Relaxed structures from a DFT study of these cases:
- bis(1-dimethylamino-2-propoxo)copper adsorbed on bare TiN(100)
- the reaction Cu(dmap)2 → Cu(dmap)* + dmap* (Cu(dmap)2 = bis(1-dimethylamino-2-propoxo)copper) on bare TiN(100)
- the reaction Cu(dmap)2 → C10H23CuN2O2* + H* (by C-H scission, with the H going to the surface's N; Cu(dmap)2 = bis(1-dimethylamino-2-propoxo)copper) on bare TiN(100)

They can include metastable forms and reference structures, such as a clean host or a free molecule. Learned potentials proposed many of the starting structures, and made any amorphous part.

A slab (C10CuH24N82O2Ti80), relaxed in r2SCAN+rVV10 with the first 80 atoms held:
199
Lattice="13.3585 0 0 0 13.3585 0 0 0 30" pbc="T T F"
N 0 0 6
N 6.679 0 6
Ti 4.676 0.668 6
Ti 11.355 0.668 6
N 2.672 1.336 6
N 9.351 1.336 6
Ti 0.668 2.004 6
Ti 7.347 2.004 6
N 5.343 2.672 6
N 12.023 2.672 6
Ti 3.34 3.34 6
Ti 10.019 3.34 6
N 1.336 4.008 6
N 8.015 4.008 6
Ti 6.011 4.676 6
Ti 12.691 4.676 6
N 4.008 5.343 6
N 10.687 5.343 6
Ti 2.004 6.011 6
Ti 8.683 6.011 6
N 0 6.679 6
N 6.679 6.679 6
Ti 4.676 7.347 6
Ti 11.355 7.347 6
N 2.672 8.015 6
N 9.351 8.015 6
Ti 0.668 8.683 6
Ti 7.347 8.683 6
N 5.343 9.351 6
N 12.023 9.351 6
Ti 3.34 10.019 6
Ti 10.019 10.019 6
N 1.336 10.687 6
N 8.015 10.687 6
Ti 6.011 11.355 6
Ti 12.691 11.355 6
N 4.008 12.023 6
N 10.687 12.023 6
Ti 2.004 12.691 6
Ti 8.683 12.691 6
Ti 0 0 8.112
Ti 6.679 0 8.112
N 4.676 0.668 8.112
N 11.355 0.668 8.112
Ti 2.672 1.336 8.112
Ti 9.351 1.336 8.112
N 0.668 2.004 8.112
N 7.347 2.004 8.112
Ti 5.343 2.672 8.112
Ti 12.023 2.672 8.112
N 3.34 3.34 8.112
N 10.019 3.34 8.112
Ti 1.336 4.008 8.112
Ti 8.015 4.008 8.112
N 6.011 4.676 8.112
N 12.691 4.676 8.112
Ti 4.008 5.343 8.112
Ti 10.687 5.343 8.112
N 2.004 6.011 8.112
N 8.683 6.011 8.112
Ti 0 6.679 8.112
Ti 6.679 6.679 8.112
N 4.676 7.347 8.112
N 11.355 7.347 8.112
Ti 2.672 8.015 8.112
Ti 9.351 8.015 8.112
N 0.668 8.683 8.112
N 7.347 8.683 8.112
Ti 5.343 9.351 8.112
Ti 12.023 9.351 8.112
N 3.34 10.019 8.112
N 10.019 10.019 8.112
Ti 1.336 10.687 8.112
Ti 8.015 10.687 8.112
N 6.011 11.355 8.112
N 12.691 11.355 8.112
Ti 4.008 12.023 8.112
Ti 10.687 12.023 8.112
N 2.004 12.691 8.112
N 8.683 12.691 8.112
N 6.679 0.002 10.235
Ti 4.675 0.666 10.226
Ti 11.376 0.664 10.231
N 2.671 1.332 10.249
N 9.356 1.334 10.237
Ti 0.659 1.982 10.227
Ti 7.347 2.008 10.222
N 5.343 2.673 10.237
N 12.023 2.671 10.23
Ti 3.342 3.35 10.222
Ti 10.023 3.338 10.23
N 1.336 4.005 10.235
N 8.017 4.008 10.238
Ti 6.013 4.676 10.222
Ti 12.689 4.669 10.225
N 4.009 5.348 10.234
N 10.687 5.34 10.237
Ti 2.006 6.019 10.221
Ti 8.685 6.012 10.226
N 0 6.683 10.234
N 6.68 6.68 10.237
Ti 4.675 7.348 10.228
Ti 11.351 7.34 10.223
N 2.673 8.017 10.231
N 9.354 8.015 10.236
Ti 0.675 8.7 10.219
Ti 7.354 8.68 10.223
N 5.34 9.353 10.238
N 12.023 9.355 10.239
Ti 3.315 10.028 10.232
Ti 10.016 10.021 10.223
N 8.017 10.686 10.235
Ti 6.019 11.352 10.225
Ti 12.722 11.371 10.232
N 3.999 12.026 10.247
N 10.692 12.022 10.241
Ti 1.97 12.679 10.23
Ti 8.679 12.692 10.223
N 13.355 0.002 10.277
N 1.335 10.685 10.277
Ti 6.688 0.006 12.23
Ti 9.347 1.335 12.227
Ti 2.692 1.382 12.241
Ti 5.352 2.676 12.233
Ti 12.027 2.684 12.242
Ti 1.34 4.026 12.222
Ti 8.017 4.006 12.234
Ti 4.01 5.339 12.233
Ti 10.686 5.343 12.234
Ti 6.679 6.68 12.234
Ti 13.354 6.674 12.223
Ti 2.68 8.003 12.235
Ti 9.351 8.016 12.233
Ti 5.353 9.346 12.225
Ti 12.009 9.345 12.226
Ti 8.01 10.689 12.233
Ti 4.043 12.02 12.238
Ti 10.676 12.011 12.236
N 0.677 2.027 12.331
N 3.36 10.011 12.349
N 12.674 11.343 12.346
N 4.686 0.676 12.384
N 11.338 0.669 12.362
N 7.349 2.006 12.393
N 3.343 3.348 12.401
N 10.014 3.343 12.391
N 6.016 4.678 12.391
N 12.693 4.679 12.39
N 2.004 6.011 12.39
N 8.683 6.011 12.39
N 4.682 7.347 12.393
N 11.351 7.344 12.392
N 0.656 8.659 12.351
N 7.349 8.68 12.392
N 10.016 10.013 12.383
N 6.013 11.355 12.409
N 2.02 12.715 12.352
N 8.681 12.69 12.393
Ti 13.293 0.027 12.474
Ti 1.321 10.605 12.455
Cu 2.055 12.692 14.256
O 0.043 0.067 14.447
O 1.371 10.634 14.42
H 11.599 2.304 14.522
H 3.137 8.46 14.633
H 13.348 2.68 14.719
H 1.432 8.051 14.99
H 10.845 10.97 15.014
H 12.612 11.246 14.988
H 10.78 0.004 15.076
H 3.992 10.657 15.093
C 12.477 2.214 15.181
H 4.956 12.717 15.193
C 2.312 8.586 15.348
C 12.764 0.746 15.5
C 1.979 10.064 15.531
C 11.759 11.069 15.639
C 11.463 0.077 15.949
C 3.254 10.836 15.882
N 3.033 12.304 15.944
H 4.186 0.703 16.046
H 12.227 2.77 16.088
C 4.337 12.982 16.051
H 11.9 10.12 16.163
H 2.636 8.131 16.288
H 0.074 0.729 16.371
H 1.277 10.138 16.382
N 11.62 12.146 16.606
H 10.991 0.757 16.665
H 3.671 10.488 16.839
H 9.533 11.839 16.936
H 1.215 12.225 17.022
H 4.852 12.69 16.977
C 2.215 12.645 17.122
H 2.133 0.37 17.191
C 10.494 11.877 17.484
H 10.637 10.914 17.976
H 2.686 12.263 18.039
H 10.422 12.65 18.251

A slab (C10CuH24N82O2Ti80), relaxed in r2SCAN+rVV10 with the first 80 atoms held:
199
Lattice="13.3585 0 0 0 13.3585 0 0 0 30" pbc="T T F"
N 0 0 6
N 6.679 0 6
Ti 4.676 0.668 6
Ti 11.355 0.668 6
N 2.672 1.336 6
N 9.351 1.336 6
Ti 0.668 2.004 6
Ti 7.347 2.004 6
N 5.343 2.672 6
N 12.023 2.672 6
Ti 3.34 3.34 6
Ti 10.019 3.34 6
N 1.336 4.008 6
N 8.015 4.008 6
Ti 6.011 4.676 6
Ti 12.691 4.676 6
N 4.008 5.343 6
N 10.687 5.343 6
Ti 2.004 6.011 6
Ti 8.683 6.011 6
N 0 6.679 6
N 6.679 6.679 6
Ti 4.676 7.347 6
Ti 11.355 7.347 6
N 2.672 8.015 6
N 9.351 8.015 6
Ti 0.668 8.683 6
Ti 7.347 8.683 6
N 5.343 9.351 6
N 12.023 9.351 6
Ti 3.34 10.019 6
Ti 10.019 10.019 6
N 1.336 10.687 6
N 8.015 10.687 6
Ti 6.011 11.355 6
Ti 12.691 11.355 6
N 4.008 12.023 6
N 10.687 12.023 6
Ti 2.004 12.691 6
Ti 8.683 12.691 6
Ti 0 0 8.112
Ti 6.679 0 8.112
N 4.676 0.668 8.112
N 11.355 0.668 8.112
Ti 2.672 1.336 8.112
Ti 9.351 1.336 8.112
N 0.668 2.004 8.112
N 7.347 2.004 8.112
Ti 5.343 2.672 8.112
Ti 12.023 2.672 8.112
N 3.34 3.34 8.112
N 10.019 3.34 8.112
Ti 1.336 4.008 8.112
Ti 8.015 4.008 8.112
N 6.011 4.676 8.112
N 12.691 4.676 8.112
Ti 4.008 5.343 8.112
Ti 10.687 5.343 8.112
N 2.004 6.011 8.112
N 8.683 6.011 8.112
Ti 0 6.679 8.112
Ti 6.679 6.679 8.112
N 4.676 7.347 8.112
N 11.355 7.347 8.112
Ti 2.672 8.015 8.112
Ti 9.351 8.015 8.112
N 0.668 8.683 8.112
N 7.347 8.683 8.112
Ti 5.343 9.351 8.112
Ti 12.023 9.351 8.112
N 3.34 10.019 8.112
N 10.019 10.019 8.112
Ti 1.336 10.687 8.112
Ti 8.015 10.687 8.112
N 6.011 11.355 8.112
N 12.691 11.355 8.112
Ti 4.008 12.023 8.112
Ti 10.687 12.023 8.112
N 2.004 12.691 8.112
N 8.683 12.691 8.112
N 0.003 -0.001 10.235
N 6.677 -0.001 10.24
Ti 4.666 0.635 10.234
Ti 11.353 0.67 10.224
N 2.672 1.334 10.241
N 9.35 1.331 10.235
Ti 0.666 2.004 10.225
Ti 7.348 2.01 10.219
N 5.34 2.664 10.235
N 12.023 2.672 10.236
Ti 3.341 3.342 10.22
Ti 10.024 3.347 10.222
N 1.336 4.004 10.236
N 8.016 4.009 10.234
Ti 6.01 4.675 10.221
Ti 12.691 4.675 10.224
N 4.007 5.345 10.236
N 10.687 5.347 10.236
Ti 2 6.004 10.221
Ti 8.681 6.01 10.222
N 0.001 6.68 10.237
N 6.683 6.687 10.237
Ti 4.677 7.348 10.227
Ti 11.357 7.347 10.225
N 2.674 8.02 10.234
N 9.352 8.014 10.239
Ti 0.672 8.684 10.228
Ti 7.358 8.717 10.23
N 5.344 9.352 10.233
N 12.02 9.352 10.235
Ti 10.001 10.025 10.221
Ti 3.347 10.053 10.23
N 1.335 10.686 10.228
Ti 6.011 11.354 10.25
Ti 12.695 11.354 10.226
N 10.688 12.024 10.232
Ti 2.019 12.681 10.228
Ti 8.671 12.659 10.231
N 8.012 10.688 10.283
N 4.011 12.023 10.285
Ti 6.686 0.043 12.232
Ti 13.352 0.006 12.226
Ti 2.676 1.341 12.235
Ti 9.367 1.346 12.219
Ti 5.336 2.688 12.224
Ti 12.024 2.673 12.233
Ti 1.337 4.006 12.233
Ti 8.015 4.007 12.229
Ti 4.009 5.348 12.232
Ti 10.686 5.344 12.234
Ti 0 6.678 12.233
Ti 6.681 6.664 12.226
Ti 2.665 8.002 12.22
Ti 9.348 8.007 12.233
Ti 5.348 9.323 12.223
Ti 12.027 9.346 12.225
Ti 1.321 10.682 12.239
Ti 10.698 12.026 12.228
N 3.33 9.999 12.334
N 4.671 0.685 12.377
N 11.356 0.673 12.394
N 0.666 2.007 12.391
N 7.35 2.009 12.385
N 3.338 3.341 12.389
N 10.022 3.342 12.391
N 6.011 4.676 12.396
N 12.691 4.676 12.389
N 2.002 6.009 12.39
N 8.684 6.01 12.39
N 4.673 7.342 12.391
N 11.357 7.344 12.392
N 0.666 8.676 12.39
N 7.349 8.667 12.365
N 10.034 10.012 12.356
N 6.006 11.343 12.369
N 12.688 11.355 12.388
N 1.99 12.698 12.365
N 8.698 12.707 12.355
Ti 8.086 10.678 12.515
Ti 3.933 12.012 12.507
Cu 6.081 11.786 14.281
H 1.546 10.22 14.488
O 8.035 10.681 14.481
O 3.981 11.835 14.503
H 3.97 9.284 14.568
H 7.002 1.41 14.717
H 6.203 8.592 14.748
H 10.623 11.846 14.722
H 1.413 11.974 14.867
H 8.695 13.271 14.853
H 10.508 10.138 15.191
C 1.789 11.012 15.215
C 3.293 11.08 15.47
C 10.216 11.151 15.47
C 6.55 1.022 15.631
H 5.467 1.145 15.569
C 3.86 9.661 15.589
C 8.697 11.256 15.562
C 8.319 12.734 15.728
C 5.951 8.471 15.804
N 6.86 12.95 15.782
H 5.44 7.501 15.943
H 3.126 9.002 16.092
H 1.254 10.734 16.127
N 5.152 9.597 16.262
H 6.895 8.449 16.352
H 10.684 11.41 16.423
H 3.432 11.586 16.441
H 6.932 1.594 16.489
H 8.389 10.711 16.472
H 8.796 13.149 16.631
C 6.331 12.51 17.08
H 5.253 12.663 17.093
H 6.529 11.454 17.218
C 4.965 9.522 17.701
H 6.79 13.092 17.893
H 4.435 8.599 17.998
H 4.382 10.374 18.054
H 5.932 9.534 18.208
